PET-OMat-S (machine-learned potential) gives GaTiZr4 (#123) (remark: without LO-TO splitting) a top zone-centre optical mode of 211 cm⁻¹. DFT-PBEsol gives BaGaZn3 (#107) (remark: without LO-TO splitting) a top zone-centre optical mode of 175 cm⁻¹.